Computed values

Calculations on the reaction O-H* + SiMe3(NMe2) → O-SiMe3* + HNMe2 (first ligand exchange) on α-phase Al2O3(0001) surface after hydroxylation, with an areal density of bridging OH of 15.3 nm⁻² (1.37 nm² supercell) with RPBE//r2SCAN+rVV10 (remark: r2SCAN+rVV10 missed its lab check on barriers; a higher saddle may lie on the way; a lower path may exist; includes a rearrangement after desorption; no saddle was found; the by-product is still bonded) yield an E_a,overall incl. desorption (largest energy increase from any state to a later one) of 3.03 eV. With r2SCAN, we obtain for the MnP-type NiSi(010) / CsCl-type IrAl(110) junction (listed from the bottom up, matched at 4:9 surface cells, strained by up to 1.9%, each crystal's close-packed rows turned from the last one's by 9°) (remark: this method missed its lab check; an idealized interface) a work of adhesion of IrAl on NiSi of 3.14 J/m2. With ωB97M-V//r2SCAN+rVV10, we obtain for the reaction Ru(cymene)(chd·H)* + H2 → Ru(chd·H)(H2)* + cymene (with further changes of bonds) on methylated amorphous SiO2 (a model of SiOCH), with 2.8 Si-CH3 and 1.4 OH per nm², carrying the product of O-H* + Ru(cymene)(chd) → O-Ru(cymene)(chd·H)* (surface cell area 1.45 nm²) (remark: not checked against measurements; one patch of a glass that a learned potential made; other bonds change too; the slab may have a lower form) a reaction energy before product desorption, relative to the separated reactants of 0.63 eV, a ΔE_rxn (separated reactants → separated products) of 1.52 eV and a reaction energy for desorption of the gaseous product of 0.88 eV. With r2SCAN, we obtain for an In atom (bonded to 5 O; 3.88 Å from the defect) at an O vacancy holding one H (charge +1; as H on metal; the missing O was bonded to 2 In and 1 Zn; nearest metals In at 2.0 Å, In at 2.2 Å, Zn at 2.6 Å, Ga at 3.4 Å and Ga at 3.6 Å) in amorphous-phase InGaZnO4 (remark: not checked against measurements; a learned potential made the glass; includes a lasting rearrangement of the glass; without the cell's charged background, about 0.2 eV higher per unit of positive charge; with the core hole its sign may differ) an In 1s binding energy shift in the initial-state approximation, relative to the In mean in the pristine film of 0.04 eV and an initial-state In 1s core-level binding energy shift relative to the same atom in the defect-free structure of -0.04 eV. With r2SCAN+rVV10, we obtain for an isolated slab with 6 metal-atom layers built from bulk P21/c HfO2 in the (-111) orientation (Dy-doped at the slab center, 2 Dy on Hf sites and 1 oxygen vacancy per 44 Å², unpassivated) (remark: not checked against measurements) a solution energy (taking up bixbyite Dy2O3 and giving off monoclinic HfO2) of 0.798 eV per Dy and a vacuum-level step change abs(ΔE_vac(doped) − ΔE_vac(undoped)) of 0.51 eV. With r2SCAN + spin-orbit coupling + Boltzmann transport with a constant relaxation time, we obtain for delta-Ni5Ga3 (DFT-r2SCAN optimised structure, c_0 < a_0 < b_0) (remark: the same calculation in r2SCAN missed its lab check on Hall coefficients for a constant mean free path; a component's sign depends on the scattering that is assumed) an ordinary low-field Hall coefficient R_H for B ∥ a at 295 K (negative for electrons) of -0.322 ×10⁻¹⁰ m³/C, an ordinary R_H (B ∥ b, B → 0, 295 K) of -2.17 ×10⁻¹⁰ m³/C, a 295 K low-field ordinary Hall coefficient (B along c, electrons negative, holes positive) of 1.13 ×10⁻¹⁰ m³/C and a direction-averaged initial slope dρ_H/dB of the ordinary Hall resistivity at 295 K (negative if electron-like) of -0.454 ×10⁻¹⁰ m³/C. Calculations on an unsupported 6-cation-layer ZrO2 (001) slab cleaved from the tetragonal P42/nmc phase (indexed with a = 3.6 Å, b = 3.6 Å, c = 5.2 Å, coverage of 3 H2O per 26 Å² on each surface) with HSE06 on r2SCAN+rVV10 geometries (remark: not checked against measurements; the film left that phase as it relaxed, and what it became depends on the search) yield a slab energy in excess of the bulk crystal and free H2O at 0 K, divided by the total area of both surfaces of -0.430 J/m2 and a relative energy (references: bulk monoclinic P21/c and free H2O, 0 K) of -20.4 meV per cation. Calculations on the reaction MoOCl4 → MoOCl3* + Cl* at a full inhibitor layer of 3-hexyne (bound by hexyne → C6H9* + ½ H2; 3.4 per nm²) on clean tungsten (110) surface (surface cell area 1.48 nm²) with r2SCAN+rVV10 (remark: not checked against measurements; its electronic state is in doubt; the adsorbed precursor is ionized, so this holds only at about one per cell) yield an energy barrier with respect to the adsorbed state of 1.22 eV. With LAK on r2SCAN geometries, we obtain for an O atom (bonded to 4 In; 3.72 Å from the defect) at interstitial H (charge +1; as a hydroxyl; nearest metals Ga at 2.6 Å, In at 2.6 Å, In at 2.6 Å, In at 3.0 Å and Zn at 3.2 Å) in a-In–Ga–Zn–O with cation ratio In:Ga:Zn = 3:1:1 (remark: such values missed their lab check; a learned potential made the glass) a ¹⁷O NMR quadrupolar coupling parameter C_Q of 2.00 MHz. Calculations on the reaction Ir(C2H4)2Cp(g) + 19/2 H2(g) → Ir(s) + C2H4(g) + 7 CH4(g) with rev-vdW-DF2 (remark: this method missed its lab check, putting depositions too far uphill) yield a ΔE_rxn (electronic) of -8.44 eV, a free energy of reaction, ΔG_r, at 200 °C and a partial pressure of 1 bar for each gas of -6.10 eV, a free energy of reaction, ΔG_r, at 300 °C and a partial pressure of 1 bar for each gas of -5.90 eV and a free energy of reaction, ΔG_r, at 400 °C and a partial pressure of 1 bar for each gas of -5.67 eV. With B3LYP-D4/C-PCM with no outer waters, we obtain for aqueous-phase [Fe(C2H3N3)(OH)(H2O)4]2+ (octahedral, sextet, ligand bound by 1 ring N, protonated at ring N; ligand, in any protonation state: 1,2,4-triazole) a distance from the most positive H to its bonded O atom of 0.972 Å, a vibrational zero-point energy of 453.9 kJ/mol and a Fe coordination number of 6. Calculations on a shorted metal-ferroelectric-metal structure of Pca2_1 ZrO2(001) with Ti-terminated TiN(111) as top and bottom electrodes (t_FE = 6 cation layers, B1-TiN strained to the FE lattice, abrupt monodomain model, P vs. cubic fluorite) with LDA on r2SCAN+rVV10 geometries (remark: the same calculation in r2SCAN+rVV10 missed its lab check; the film is so thin that its interfaces distort its middle; a band edge may be pinned at the Fermi level; includes any change in the interface's bonding) yield a change in electron barrier height on polarisation reversal (pointing away from the electrode minus towards it) of 0.22 eV.